| Compound | Space group | System | Method | Remark | Result |
|---|---|---|---|---|---|
| intermetallic Nb<sub>2</sub>CrRu | P4/mmm, no. 123 | - | MACE-MPA-0 (machine-learned potential) | - | volume 15 Å³ per atom |
| Al4GeSiO10 | Amm2 | neutral O vacancy (site 2 of 6), 48-atom cell, from the pure elements | r²SCAN | - | formation energy 7.1 eV |
| intermetallic Ba<sub>6</sub>PdAg<sub>5</sub> | Cmmm, no. 65 | (010) surface plane, 16.7 Å thick layer | r²SCAN | - | work function 2.3 eV |
| ordered Hf<sub>0.25</sub>Zr<sub>0.75</sub>S<sub>2</sub> | P2/m, no. 10 | nanosheet, 1 monolayer | r2SCAN+D3(BJ) | - | theoretical smallest direct gap 1.546 eV |
| Sn3Ge4S3Te4 | Cm | neutral Ge vacancy (site 1 of 4), 42-atom cell, from the pure elements | HSE | doubtful: it includes the strain energy of another functional's geometry | formation energy 0.3 eV |
| hafnium tin selenide Hf<sub>4</sub>SnSe<sub>10</sub> | C2/m, no. 12 | neutral selenium-site vacancy (site 3 of 5), 30-atom simulation cell, with respect to the elemental phases | r2SCAN+D3(BJ) | - | formation energy 3.2 eV |
| ordered Al<sub>0.6</sub>In<sub>0.4</sub>P<sub>0.4</sub>Sb<sub>0.6</sub> | Imm2, no. 44 | - | LDA | - | mean electron effective mass 0.08 electron masses |
| Sc3RuPt2 | - | (10-10) film, about 12 Å thick ({211} on the underlying cubic axes), with Ir for the outermost Pt | rVV10 | doubtful | density of states within about 0.2 eV of the Fermi level 0.629 states/eV per atom |
| Bi<sub>2</sub>Sb<sub>4</sub>SeTe<sub>8</sub> | C2/m, no. 12 | nanosheet, 1 monolayer | r2SCAN+D3(BJ) | - | electron affinity 4.3 eV |
| intermetallic CoNi<sub>14</sub>Cu | Amm2, no. 38 | neutral copper-on-nickel antisite defect (site 6 of 7), 48-atom simulation cell, with respect to the elemental phases | r²SCAN | - | formation energy 0.2 eV |
| Sr2Zn4AlGe3 | P-4m2 | neutral Ge vacancy (4-fold site), 30-atom cell | AM05 | - | density of states within about 0.4 eV of the Fermi level 0.256 states/eV per atom |
| AgCu3 | P4/nmm | - | EAM (force field) | - | elastic constant C44 67.35 GPa; Poisson's ratio (Hill average) 0.351; longitudinal speed of sound in a polycrystal 4.626 km/s; transverse speed of sound in a polycrystal 2.218 km/s; elastic Debye temperature 314.4 K |
| intermetallic SrY<sub>3</sub>Co | R-3m, no. 166 | - | r²SCAN | - | density of states within about 0.4 eV of the Fermi level 1.188 states/eV per atom |
| intermetallic YPd<sub>5</sub>Al | P4/mmm, no. 123 | - | HSE | - | density of states within about 0.4 eV of the Fermi level 0.235 states/eV per atom |
| AgCuAl2Se4 | Amm2 | - | HSE | - | theoretical band gap 1.8 eV |
| intermetallic ZrIr<sub>2</sub>Zn | Fm-3m, no. 225 | (110) surface plane, 8.9 Å thick layer | GGA-PBEsol | - | density of states within about 0.2 eV of the Fermi level 0.444 states/eV per atom |
| intermetallic MgScPt | Pnma, no. 62 | (001) surface plane, 16.5 Å thick layer | GGA-PBEsol | - | surface energy 1.4 J/m² |
| Ta3W4N7 | P-6m2 | Sn substituting for W (site 1 of 2), 8.33% Sn | r²SCAN | - | density of states within about 0.4 eV of the Fermi level 0.294 states/eV per atom |
| CaLaAuSn | F-43m | Pb substituting for Sn, 1 in 8 | HSE | - | theoretical gap between filled and empty levels 0.000 eV |
| Pd5BiSe2 | I4/mmm | sheet, 3 layers | LDA | - | density of states within about 0.2 eV of the Fermi level 0.591 states/eV per atom |
| D8m V<sub>5</sub>Si<sub>3</sub> | - | (101) surface plane, 6.3 Å thick layer | PET-OMAD-S (machine-learned potential) | - | surface energy 2.5 J/m² |
| InGa<sub>2</sub>N<sub>2</sub>As | P3m1, no. 156 | neutral gallium-site vacancy (next to 4 As), 48-atom host supercell | r²SCAN | - | mean outward shift of the defect site's first shell of neighbours -0.316 Å; largest shift of a host atom 0.377 Å |
| intermetallic Nb<sub>4</sub>Pt | Fmmm, no. 69 | - | SevenNet-l3i5 (machine-learned potential) | - | shear modulus (Hill average) 24.22 GPa; Young's modulus (Hill average) 69.65 GPa; Poisson's ratio (Hill average) 0.438; longitudinal speed of sound in a polycrystal 4.546 km/s; transverse speed of sound in a polycrystal 1.512 km/s; elastic Debye temperature 196.3 K |
| Na<sub>3</sub>Cu<sub>3</sub>P<sub>2</sub>Se<sub>7</sub>S | P1, no. 1 | - | r²SCAN | - | mean electron effective mass 0.26 electron masses |
| MnFeCoPd8 | Cm | - | PBEsol+DMFT | - | largest lasting moment of a d shell in the paramagnet 4.035 μB; largest instantaneous moment of a d shell 4.121 μB |
| hexagonal Y<sub>2</sub>O<sub>3</sub> | P-3m1, no. 164 | phosphorus substituting for oxygen (6-fold site), 1 out of 18 | AM05 | doubtful: differences from other cells or methods may come from unequal k-meshes, smearings or other settings | largest spin moment on one atom 0.451 μB |
| intermetallic Ta<sub>5</sub>Al<sub>3</sub> | Fmmm, no. 69 | tin substituting for tantalum (14-fold site), 1 out of 20 | r2SCAN+rVV10+SOC | - | density of states within about 0.4 eV of the Fermi level 0.426 states/eV per atom |
| K2PbCr2O8 | R-3m | neutral Pb interstitial, 26-atom cell | HSE | - | theoretical gap between filled and empty levels 0.161 eV; net spin moment of the cell 2 μB; largest spin moment on one atom 0.867 μB |
| Sc2NiAl4Si2 | I4/mmm | - | SevenNet-0 (machine-learned potential) | - | volume 17 Å³ per atom |
| platinum tin antimonide Pt<sub>9</sub>Sn<sub>2</sub>Sb | P4/mmm, no. 123 | neutral nitrogen interstitial, 24-atom host supercell | HSE12s | - | density of states within about 0.4 eV of the Fermi level 0.293 states/eV per atom |
| Mg2GeSiO6 | P21/c | - | GGA-PBEsol | - | hole mass (harmonic mean over directions) 1.544 m_e; shear modulus (Hill average) 139.1 GPa; Young's modulus (Hill average) 344.6 GPa; Poisson's ratio (Hill average) 0.238; longitudinal speed of sound in a polycrystal 9.310 km/s |
| intermetallic Mg<sub>3</sub>Rh<sub>2</sub>Zn<sub>4</sub> | C2/m, no. 12 | (100) surface plane, 4.2 Å thick layer | r2SCAN+SOC | - | density of states within about 0.2 eV of the Fermi level 0.504 states/eV per atom |